Calculated properties

Task: estimate the PW6B95-D3(BJ)//ωB97X-D3(BJ) result for the homogeneous gas-phase protolytic reaction between RhCl3 and HCOOH producing Rh(HCOO)Cl2 and HCl (remark: the same calculation in ωB97M-V missed its lab check on activation energies; a ground state's spin is unsure).
Answer: TS enthalpy relative to isolated reactants (triplet surface, T = 298 K) -12.2 kJ mol⁻¹

Task: estimate the r²SCAN result for an O atom (bonded to 3 In and 1 Ga; 3.58 Å from the defect) at interstitial H (charge -1; as H on metal; nearest metals Ga at 1.7 Å, In at 2.0 Å, Ga at 2.7 Å, In at 3.3 Å and In at 3.3 Å) in amorphous In-Ga oxide (In:Ga = 1:1) (remark: such values missed their lab check; a learned potential made the glass; usually not the lowest form at this charge; the sign means little, as η is near 1).
Answer: ¹⁷O QCC (C_Q) 2.15 MHz and asymmetry parameter η of the electric field gradient tensor 0.96

Task: estimate the vdW-DF2 result for H2Se adsorbed on Ru(0001)-(2×2)-O with 0.25 ML O in hcp hollows (coverage 0.99 per nm², reacted: split into SeH (on Ru) and H (on Ru), 1 Se-H bond opened) (remark: not checked against measurements; other products may be lower).
Answer: ΔE_ads, reactive, from the gas phase (exothermic < 0) -1.20 eV

Q: What does HSE06 ΔSCF on r²SCAN+rVV10 geometries give for an N atom (bonded to C and W) of intact adsorbed W(NtBu)2(NMe2)2 on bare α-Al2O3(0001) (coverage 0.73 per nm²) (remark: not checked against measurements; less sure, as electrons probably drifted into a level that the hole pulls down)?
A: The core-level N 1s binding-energy shift (relative to N bonded to C and W in gaseous W(NtBu)2(NMe2)2) is 1.45 eV.

Q: What does r²SCAN+rVV10 give for Cu_n (n = 6) on O-precovered W(110) (½ ML O in threefold hollows, 2×1 periodicity) (most stable 3D or vertical isomer)?
A: The shortest Cu-Cu distance in the cluster is 2.32 angstrom, the d_min(O_surf) is 1.92 angstrom, the cluster charge by Bader (QTAIM) partitioning is 0.40 e, the Σm_Hirshfeld over the cluster atoms (spin only) is 0.0 Bohr magnetons and the adhesion energy of the cluster to the support, without cluster relaxation energy (positive = attractive) is 8.63 eV.

Task: estimate the HSE06 on r²SCAN geometries result for an O atom (neighbours Ga at 1.89 Å (which has 4 O), In at 2.20 Å (5 O), In at 2.24 Å (5 O); 2.34 Å from the defect) at an O vacancy (charge +1; the missing O was bonded to 3 In; nearest metals In at 2.0 Å, In at 2.2 Å, In at 2.8 Å, Ga at 3.3 Å and Ga at 3.9 Å) in amorphous indium gallium zinc oxide with an atomic ratio of In:Ga:Zn = 1:2:1 (remark: not checked against measurements; a learned potential made the glass; this form is never the stable one in HSE06).
Answer: ¹⁷O Fermi contact term -76.6 MHz, ¹⁷O hyperfine coupling A_xx (smallest-magnitude principal value) -66.6 MHz, principal ¹⁷O hyperfine coupling constant of intermediate magnitude -66.9 MHz and ¹⁷O hyperfine tensor eigenvalue of greatest magnitude -96.4 MHz

Task: estimate the r²SCAN+rVV10 result for a cubic MgO (100) slab model (rock salt, Fm-3m, 8 cation layers, no substrate) (2×2 cell of area 35 Å², 2 O on each side replaced one-for-one with NH) (remark: not checked against measurements).
Answer: layer-averaged cation Bader charge (cation layer 1 from the surface, mean of top and bottom) 1.65 e, layer-averaged cation Bader charge (cation layer 2 from the surface, mean of top and bottom) 1.67 e, layer-averaged cation Bader charge (cation layer 3 from the surface, mean of top and bottom) 1.67 e and layer-averaged cation Bader charge (cation layer 4 from the surface, mean of top and bottom) 1.67 e

Q: What does r²SCAN give for an In atom (with a share of the trapped electrons; neighbours O at 2.04, 2.06, 2.08 and 2.13 Å; nearest metal In at 3.02 Å; 2.73 Å from the defect) at an O vacancy (charge 0; the missing O was bonded to 3 In and 1 Zn; nearest metals In at 1.8 Å, Zn at 2.4 Å, In at 2.6 Å, In at 2.7 Å and In at 3.0 Å) in a-InZnO (In:Zn = 5:1) (remark: a learned potential made the glass; it may ionize in a larger cell)?
A: The number of s electrons gained within the atom's sphere on introducing the defect is 0.05.

Q: What does PBEsol on r²SCAN geometries give for the intrinsic stacking fault on (111) in GaSb (F-43m) (with 10×10²⁰ free electrons per cm³) (remark: not checked against measurements)?
A: The planar fault energy is 38.4 mJ/m².

Q: What does PBEsol + Boltzmann transport with a constant mean free path give for Nb5N6 (niobium nitride) (No. 193) (r2SCAN-relaxed structure) (remark: the same calculation in r2SCAN missed its lab check)?
A: The n_H(295 K) from the magnitude of the mean Hall coefficient is 1.46 ×10²² cm⁻³ and the Hall mobility at 295 K normalized to a 1 nm mean free path is 2.36 cm²/Vs.

Task: estimate the HSE06 ΔSCF on r²SCAN geometries result for germanium on a lattice site neighboring a chlorine interstitial (Ge_Si–Cl_i) in Si (charge +1, atom: Si with 1 Cl at 2.14 Å, 2 Si at 2.30 to 2.37 Å and 1 Ge at 2.37 Å, 2.1 Å from the defect) (remark: such values missed their lab check; one k-point can split like atoms by about 0.3 eV; the frozen core may make Si's shifts 10 to 20% too large).
Answer: Si 2p core-electron binding energy shift (ΔCEBE) relative to the pristine lattice 1.11 eV

Q: What does optB88-vdW//rev-vdW-DF2 give for HI* → H* + I* on N/Ti-terminated TiN(100) (remark: not checked against measurements)?
A: The energy of reaction with all species adsorbed separately is -1.35 eV.

Q: What does r²SCAN with semicore states give for a Zn atom (bonded to 5 O at 1.93 to 2.12 Å) in amorphous In-Ga-Zn oxide (In:Ga:Zn = 3:2:1) (defect-free, quenched sample 2) (remark: such values missed their lab check; a learned potential made the glass)?
A: The ⁶⁷Zn NMR quadrupolar coupling parameter C_Q is 25.9 MHz.

Q: What does HSE give for PdAsSe (No. 198) (r2SCAN-relaxed structure)?
A: The ρλ at constant λ is 18.5 ×10⁻¹⁶ Ω m².

Q: What does HSE06 on r²SCAN geometries give for an In atom (bonded to 6 O; 3.53 Å from the defect) at interstitial H (charge +1; as a hydroxyl; nearest metals Zn at 2.4 Å, In at 2.4 Å, In at 2.7 Å, In at 2.8 Å and In at 3.0 Å) in amorphous indium gallium zinc oxide with an atomic ratio of In:Ga:Zn = 4:2:3 (remark: such values missed their lab check, which had only other elements; a learned potential made the glass)?
A: The ¹¹⁵In quadrupolar coupling constant C_Q is -184 MHz.

Q: What does scalar-relativistic LDA give for a pair of neutral Ag and Ta atoms in vacuum (lowest electronic state found, head-on collision, vs. center-of-mass energy) (remark: not checked against measurements)?
A: The distance of closest approach r_0 at E = 300 eV is 0.954 angstrom, the distance of closest approach r_0 at E = 1000 eV is 0.725 angstrom and the distance of closest approach r_0 at E = 3000 eV is 0.534 angstrom.

Task: estimate the HSE06 on r²SCAN geometries result for a Ga atom (bonded to 5 O at 1.90 to 2.02 Å) in amorphous indium gallium zinc oxide with an atomic ratio of In:Ga:Zn = 2:1:1 (quenched, defect-free, sample ID 4) (remark: such values missed their lab check; a learned potential made the glass).
Answer: quadrupole interaction constant C_Q of the ⁷¹Ga nucleus 11.7 MHz

Task: estimate the rev-vdW-DF2 result for the formation of C2H6* and Zn* from Zn(C2H5)* and H* on Rh(111) (remark: a lower path, on which other bonds change too, may exist).
Answer: length of the breaking Zn-C bond in the transition state 2.18 angstrom, C-H separation at the saddle point for the nascent bond 1.64 angstrom, abs(ν_imag) at the TS, rigid slab 1003 cm-1, transition-state net Bader charge of the adsorbate 0.42 e and zero-point energy contribution to the forward activation barrier -0.05 eV

Q: What does LAK on r²SCAN geometries give for an O atom (bonded to 2 In and 2 Ga; 2.59 Å from the defect) at interstitial H (charge -1; as a hydroxyl; nearest metals Ga at 2.3 Å, Ga at 2.6 Å, Ga at 2.7 Å, In at 2.8 Å and Ga at 3.1 Å) in a-InGaO (In:Ga = 1:2) (remark: such values missed their lab check; a learned potential made the glass; metals trap two of the electrons, and in HSE06 such forms are almost never as stable as charge +1; includes a lasting rearrangement of the glass)?
A: The ¹⁷O QCC (C_Q) is -3.56 MHz.

Q: What does rev-vdW-DF2 give for the saddle point for H migration into the Cu(111) surface (the most weakly bound atom of an adsorbed layer of 15.8 H atoms/nm² (8 per cell), with the others left on the surface, between its most stable site up to 2.15 Å deep and that 2.15 to 4.3 Å deep) (remark: the saddle leads to a state with another adatom moved)?
A: The lower of the two H vibrational frequencies perpendicular to the path (host atoms fixed) is 1247 cm-1 and the higher frequency of the two H modes orthogonal to the reaction coordinate in a rigid host is 1318 cm-1.

Task: estimate the r²SCAN result for an oxygen interstitial (O_i) in Ge.
Answer: net atomic charge of O from Bader analysis, defect charge state 0 -1.27 e

Q: What does HSE06 on r²SCAN geometries give for a Zn atom (neighbours O at 1.89, 1.91, 2.12 and 2.15 Å; H at 1.71 Å; nearest metal Ga at 2.85 Å; 1.71 Å from the defect) at interstitial H (charge 0; as H on metal; nearest metals Zn at 1.7 Å, Zn at 1.7 Å, Ga at 2.5 Å, Zn at 2.9 Å and In at 3.4 Å) in amorphous indium gallium zinc oxide with an atomic ratio of In:Ga:Zn = 1:3:6 (remark: a learned potential made the glass; the structure isn't a minimum in HSE06; the isotropic part lacks core polarization; this form is never the stable one in HSE06)?
A: The ⁶⁷Zn Fermi contact coupling constant is -60.5 MHz, the smallest-magnitude principal value of the ⁶⁷Zn hyperfine tensor is -40.5 MHz, the zinc-67 principal hyperfine parameter A of intermediate magnitude is -64.3 MHz and the principal ⁶⁷Zn hyperfine coupling constant of largest magnitude is -76.6 MHz.

Task: estimate the PBE0-D3(BJ) result for the gas-phase reaction AlCl2(iPr-amd) → AlCl2 + iPr-amd (iPr-amd: N,N'-diisopropylacetamidinato).
Answer: Al-L bond length in the reactant (L = leaving ligand, bound through N) 1.893 angstrom, total Wiberg-Mayer bond index to the leaving ligand 1.00, atoms-in-molecules (AIM) charge on the leaving ligand in the reactant -0.78 e and vertical electronic dissociation energy (unrelaxed fragments) 563 kJ mol⁻¹

Task: estimate the r²SCAN+rVV10 result for a free-standing (010) film of 7 cation layers cut from monoclinic (P21/c) ZrO2 (bare) (remark: not checked against measurements; the k-mesh can miss a band edge).
Answer: ionisation energy I (mean of top and bottom faces) 8.15 eV, EA (average of both surfaces) 4.18 eV and calculated VBM–CBM gap (counting any surface states) 3.97 eV